Ca3Fe2O5 (space group Immm) was studied in DFT (PBEsol) (remark: doubtful), where its B0 equals 128 GPa.
Within DFT (PBEsol), TiTaNbC3 (space group P4mm) is found to have a B0 of 311 GPa.
Within DFT (PBEsol), LaYCN2O2 (space group P3m1) is found to have a B0 of 116 GPa.
Cd3AsBr2Cl (space group Pm) was studied in r2SCAN meta-GGA, where its B0 equals 16 GPa.
Within HSE06 hybrid DFT, PtGe2 (space group Fm-3m) is found to have a B0 of 132 GPa.
ordered SrSe0.25Te0.25S0.5 (space group Cmmm) was studied in DFT (PBEsol), where its B0 equals 45 GPa.
K2TiWN4 (space group I-4) was studied in MACE-MPA-0 (machine-learned potential), where its B0 equals 46 GPa.
Ca6Mg2C (space group Fm-3m) was studied in r2SCAN meta-GGA, where its B0 equals 25 GPa.
ordered ZnS0.6Te0.4 (space group Imm2) was studied in DFT (PBEsol), where its B0 equals 64 GPa.
Within N12, MgPtAs (space group F-43m) is found to have a B0 of 106 GPa.
Within EAM (force field), ordered W0.5Mo0.5Pt2 (space group P4/mmm) is found to have a B0 of 198 GPa.
Within DFT (PBEsol), Sr2MgLi (space group P4mm) is found to have a B0 of 16 GPa.
Within DFT (PBEsol), ordered Rb0.5K0.5LiSe (space group P4mm) is found to have a B0 of 25 GPa.
ordered Mg0.25Cd0.5Zn0.25S (space group R3m) was studied in DFT (PBEsol), where its B0 equals 63 GPa.
Within PBE0+SOC, CsGeO6I (space group P312) is found to have a B0 of 60 GPa.
YCuP2 (space group I-4m2) was studied in DFT (PBEsol), where its B0 equals 110 GPa.
Within PET-MAD-S 1.6 (machine-learned potential), ordered MgSn0.5Ge0.5P2 (space group I-4) is found to have a B0 of 62 GPa.
Ag2CdGeSeS3 (space group Cm) was studied in PET-MAD-S 1.6+D3(BJ) (machine-learned potential), where its B0 equals 50 GPa.
PtCoSi (space group F-43m) was studied in DFT (PBEsol), where its B0 equals 221 GPa.
ordered Mg0.5Zn0.5Se (space group R-3m) was studied in HISS, where its B0 equals 75 GPa.
Zr4TaAl (space group Amm2) was studied in HSE06 hybrid DFT, where its B0 equals 108 GPa.
Y3NiAl4 (space group Im-3m) was studied in PET-OMAD-S (machine-learned potential), where its B0 equals 69 GPa.
Within DFT (PBEsol), RbCd4P2Bi (space group R-3m) is found to have a B0 of 37 GPa.
Within MACE-MPA-0 (machine-learned potential), Mg2Y3Hf (space group P4/mmm) is found to have a B0 of 46 GPa.